When the Ru-site vacancy at the Ru/Si-terminated surface of the CsCl-type RuSi(110) slab (ideal bulk-truncated surface) is calculated with DFT (r2SCAN) (remark: not checked against measurements), the Vineyard attempt frequency (across [001]) is 110 THz and the magnitude of the saddle's imaginary frequency (across [001]) is 2.1 THz.
When a single aluminum atom adsorbed on the Al/Sc-terminated (111) facet of Al$_3$Sc in the L12 phase (ideal bulk-truncated surface) is calculated with DFT (r2SCAN) (remark: not checked against measurements), the Vineyard attempt frequency is 5.1 THz and the magnitude of the saddle's imaginary frequency is 2.3 THz.
We ran DFT (r2SCAN) on the Cu adatom on Al-terminated θ-CuAl2(110) (outermost atoms shifted to the lowest-energy configuration found without enlarging the as-cut cell) (remark: not checked against measurements) and found that its Vineyard attempt frequency (along [1-11]) is 7.3 THz and its magnitude of the saddle's imaginary frequency (along [1-11]) is 2.4 THz.
When the palladium vacancy on the palladium-terminated (11$\bar{2}$0) face of Pd$_2$Si in the Fe$_2$P structure (most stable bulk-truncated termination) is calculated with DFT (r2SCAN) (remark: not checked against measurements; the vibrations may not be converged with the k-points; this ideal face wouldn't be stable in equilibrium; the crystal distorts easily, so it may depend on the cell; may be far off, as the crystal is nearly unstable), the Vineyard attempt frequency (along [001]) is 0.24 THz.
When the Rh vacancy on Si-terminated MnP-type RhSi(011) (ideal cut, lowest-energy termination) is calculated with DFT (r2SCAN) (remark: not checked against measurements; a lower path may exist), the Vineyard attempt frequency (across [100]) is 400 THz and the magnitude of the saddle's imaginary frequency (across [100]) is 2.6 THz.
We ran DFT (r2SCAN) on the Al adatom on Al/Nb-terminated D022 Al3Nb(112) (ideal bulk-truncated surface) (remark: not checked against measurements; uses lower magnetic states in which it wasn't relaxed) and found that its Vineyard attempt frequency (across [11-1]) is 3.7 THz and its magnitude of the saddle's imaginary frequency (across [11-1]) is 2.5 THz.
We ran DFT (r2SCAN) on the Si vacancy on Si-terminated I4/mmm Pt2Si(001) (ideal cut, lowest-energy termination) (remark: not checked against measurements; this ideal face wouldn't be stable in equilibrium) and found that its Vineyard attempt frequency is 35 THz and its magnitude of the saddle's imaginary frequency is 2.4 THz.
We ran DFT (r2SCAN) on the Al vacancy on Al/Ni-terminated CsCl-type NiAl(110) (ideal cut) (remark: not checked against measurements) and found that its Vineyard attempt frequency (across [001]) is 82 THz and its magnitude of the saddle's imaginary frequency (across [001]) is 2.5 THz.
We ran DFT (r2SCAN) on Ta(ads) on the CuAl$_2$-type Ta$_2$Si(211) surface (Si termination) (ideal bulk-truncated surface) (remark: not checked against measurements; its lowest form is Ta on Si's site plus Si adatom; may include the magnetism of the slab's underside; another, rearranged cut of this plane is lower; this ideal face wouldn't be stable in equilibrium) and found that its Vineyard attempt frequency (across [-111]) is 41 THz and its magnitude of the saddle's imaginary frequency (across [-111]) is 2.4 THz.
When the Ni vacancy on Al-terminated D513 Ni2Al3(10-10) (ideal cut, lowest-energy termination) is calculated with DFT (r2SCAN) (remark: not checked against measurements; its lowest form is Al vacancy plus Al on Ni's site; a lower path may exist), the Vineyard attempt frequency (across [010]) is 170 THz and the magnitude of the saddle's imaginary frequency (across [010]) is 2.3 THz.
We ran DFT (r2SCAN) on a single calcium adatom on the calcium/silicon-terminated (001) face of CrB-structured CaSi (ideal bulk-truncated surface) (remark: not checked against measurements; uses lower magnetic states in which it wasn't relaxed; this ideal face wouldn't be stable in equilibrium) and found that its Vineyard attempt frequency (along [100]) is 3.8 THz and its magnitude of the saddle's imaginary frequency (along [100]) is 1.2 THz.
When Al_ads on the Al/Cu-terminated (20$\bar{1}$) surface of CuAl (C2/m) (ideal cut, cell with β = 125°) is calculated with DFT (r2SCAN) (remark: not checked against measurements; another, rearranged cut of this plane is lower; this ideal face wouldn't be stable in equilibrium), the Vineyard attempt frequency (across [0-10]) is 13 THz and the magnitude of the saddle's imaginary frequency (across [0-10]) is 2.7 THz.
We ran DFT (r2SCAN) on V_Cu at the fcc Cu(210) surface (ideal bulk-truncated surface) (remark: not checked against measurements; this ideal face wouldn't be stable in equilibrium) and found that its Vineyard attempt frequency (across [001]) is 4.5 THz and its magnitude of the saddle's imaginary frequency (across [001]) is 1.6 THz.